Simulation summary

crystal & symmetry & case & theory & remark & result \\
\hline
CaPd$_{2}$Ge$_{2}$ & I4/mmm, no. 139 & point defect Si$_{Ge}$, at a (001) biaxial strain of -1.5% (ordered structure's axes), site fraction 1/10 & PBE & - & a-axis length 4.289 Å; c 10.29 Å; average distance from the dopant site to its 5 nearest neighbors 2.436 Å; per-atom volume change ΔV/V$_{0}$ -0.641 % \\
Bi$_{4}$I$_{3}$Br & Cm, no. 8 & point defect Si$_{Bi}$ (site 3 of 4), 1 in every 12 substituted & B3LYP & doubtful & calculated widest gap in the density of states around E$_{F}$ 1.167 eV \\
(11$\bar{2}$0) SnGeSeTe surface & R3m, no. 160 & film 4.2 angstroms in thickness & r2SCAN+rVV10 & - & E$_{vac}$ − E$_{CBM}$ 3.88 eV \\
CGe$_{4}$Si$_{7}$ & Cm, no. 8 & point defect V$_{Si}^{0}$ (site 1 of 7), 36-atom simulation cell & r2SCAN & - & average outward relaxation of the first-neighbor shell around the defect -0.390 Å; largest atomic shift in the host crystal 0.946 Å \\